r²SCAN gives K6HgF8 in R-3 a K 3p orbital occupancy per atom of 6.0, a K 3p-band center vs. VBM (occupied states) of -10.41 eV, a Hg 5d orbital occupancy per atom of 9.9, a Hg 5d-band center vs. VBM (occupied states) of -3.73 eV, a F 2p orbital occupancy per atom of 5.8 and a F 2p-band center vs. VBM (occupied states) of -1.16 eV.

r²SCAN gives Cu2AgAu in P4/mmm an interband ε2 at 3 eV of 7.7 and an interband ε2 at 5 eV of 5.0.

r²SCAN predicts that Ag3Au12In in P-6m2, no. 187 has a volume per atom of 17.7 Å³ per atom.

HSE predicts that RbZnMnCl5 in C2/c, no. 15 has a maximum absolute site-projected moment within Mn spheres of 4.43 μ_B.

r2SCAN+rVV10 gives AsSe (arsenic monoselenide) in P-3m1, no. 164 an interband ε2 at 0.5 eV of 14, an interband ε2 at 0.75 eV of 11, an interband ε2 at 1 eV of 15, an interband ε2 at 1.25 eV of 20, an interband ε2 at 1.5 eV of 25 and an interband ε2 at 2 eV of 38.

r2SCAN+rVV10 gives Ba8PdPt3 in R-3m, no. 166 a shear modulus of 6.5 GPa, an E-modulus of 16.9 GPa, a Poisson ratio (ν) of 0.31, a calculated density of 5.57 g cm⁻³, a bulk modulus (K) of 13.4 GPa and a universal anisotropy of 1.8.

r2SCAN+rVV10 predicts that La3Se2S in P-3m1, no. 164 has a reflectivity at 450 nm of 18 %, a reflectivity at 550 nm of 20 %, a reflectivity at 633 nm of 48 % and a reflectivity at 650 nm of 55 %.

r²SCAN gives Nb2RhPt in P4/mmm, no. 123 a real part of the dielectric function at 633 nm of -3.9 and an Im(ε) at 633 nm of 37.

r²SCAN gives La2MgC in P63/mmc, no. 194 a compression modulus of 36 GPa.

r²SCAN predicts that half-Heusler NbCoSb has a wavelength of the dip in reflectivity of 400 nm and a reflectivity at the bottom of the spectral dip of 48 %.

r²SCAN predicts that Zr4PdN2 in Cmcm has a resistivity–mean free path product along the worst axis of 30.1 ×10⁻¹⁶ Ω m².

r²SCAN gives FeCuSb2 in P-3m1, no. 164 a Vzz(Sb) of 10.5 ×10²¹ V/m², an asymmetry parameter of the electric field gradient at Sb of 0.26, a magnitude of e²qQ/h at the Sb site of 138 MHz and a Sb NQR frequency ν_NQR (highest line) of 40.9 MHz.

r²SCAN predicts that Ta12O29 in C2/m, no. 12 (remark: metallic, and in good metals electrons carry most of the heat) has a B/G ratio of 2.79, a longitudinal sound velocity of 6.16 km s⁻¹, a shear wave velocity of 3.03 km s⁻¹, a mean acoustic wave velocity of 3.40 km s⁻¹, a characteristic Debye temperature Θ of 421 K and a lower limit of lattice thermal conductivity of 1.2 W/m·K.

r²SCAN predicts that Ti4IrIn in C2/m, no. 12 has a Ti-3d N(EF) per eV per Ti atom of 0.67, an Ir-5d N(EF) per eV per Ir atom of 0.38, an In-5s N(EF) per eV per In atom of 0.036 and an In-5p N(EF) per eV per In atom of 0.21.

r²SCAN gives AgAu6Sn8 in R-3, no. 148 a Fermi-level density of states g(EF) in the presence of SOC of 0.35 per eV per atom.

r2SCAN+rVV10 predicts that LaYSb in P4/nmm, no. 129 has a shear modulus of 31.2 GPa, an E-modulus of 80.0 GPa, a Poisson ratio (ν) of 0.28, a calculated density of 6.23 g cm⁻³, a bulk modulus (K) of 60.7 GPa and a universal anisotropy of 0.22.

r²SCAN predicts that Y12InGa6 in Im-3, no. 204 has a bare conduction-electron plasma energy Ep of 0.91 eV, a lowest plasmon energy of 12.98 eV, a plasmonic figure of merit −ε′/ε″ at 633 nm of 0.04, a total solar absorptance of an opaque surface of 44 %, a fraction of daylight transmitted by a 10-nm-thick film of 25 % and an average interband ε₂ between 800 and 2500 nm of 34.

r²SCAN predicts that Ti2NbBi in P4/mmm, no. 123 has an average interband ε₂ between 800 and 2500 nm of 35.

r2SCAN+rVV10 predicts that Rb2Ag2ThS4 in C2/m, no. 12 has a conduction-band effective mass of 0.78 m_e.

r2SCAN+U predicts that SrMgCo2F8 in P2/m, no. 10 has a total magnetic moment per atom of 0.00 μB/atom.

r2SCAN+rVV10 predicts that C12H15BrN2O2 in P21/m, no. 11 has an average Bader volume of C of 7.6 Å3, an average Bader volume of H of 6.7 Å3, an average Bader volume of O of 14.6 Å3, an average Bader volume of N of 11.0 Å3 and an average Bader volume of Br of 32.4 Å3.

r²SCAN gives La3NiGa5 in P-62m, no. 189 an unscreened plasma frequency of 2.40 eV, an rms band velocity at the Fermi level of 3.10 ×10⁵ m/s, a figure of merit ρ0λ of 28.1 ×10⁻¹⁶ Ω m², a minimum plasma frequency of 2.33 eV, a maximum plasma energy ħω_p of 2.44 eV and a ρλ along the most favorable axis of 24.2 ×10⁻¹⁶ Ω m².

r2SCAN+rVV10 predicts that BaAg2SnSe4 in Ama2, no. 40 has a m*_DOS (electrons) of 0.20 m_e, an effective DOS Nc (T = 300 K) of 2.3e+18 per cm³, an energy offset of the second conduction band from the first of 0.84 eV, a hole mass of 0.93 m_e, a density of states effective mass of holes of 1.4 m_e and a NV (300 K) of 4.3e+19 per cm³.

r²SCAN gives Li2ScPaSe4 in P2/m, no. 10 an average net Bader charge per Li atom of 0.91 e, an average net Bader charge per Sc atom of 1.72 e, an average net Bader charge per Pa atom of 1.90 e and an average net Bader charge per Se atom of -1.36 e.